crystal; system; method; remark; result
clean Ge(001)-2x1; "reaction AsCl3(g) → AsCl2* + Cl* (dissociative adsorption; the two halves go to the two atoms of one dimer) at whichever two nearby dimer atoms give the lowest path (bare Ge and bare Ge), 2.56 nm² cell"; r2SCAN+rVV10; not checked against measurements; "binding energy before reaction (negative if bound) -0.66 eV; E_rxn (product vs. separated reactants) -2.51 eV"
hydroxylated α-cristobalite SiO2(101) with 4.9 single silanols per nm²; "reaction O-WF5* + N2H4 → O-WF4(NHNH2)* + HF (co-reactant's ligand exchange; following O-H* + WF6 → O-WF5* + HF; the grafted W is bonded to one O of the surface), 1.63 nm² cell"; r2SCAN+rVV10; not checked against measurements; "binding energy before reaction (negative if bound) -1.12 eV; overall reaction energy, from separated reactants to separated products 0.33 eV; overall reaction energy at the best site found, separated reactants to separated products -0.28 eV; reaction energy from separated reactants to adsorbed products, before desorption -0.16 eV; product desorption energy 0.48 eV"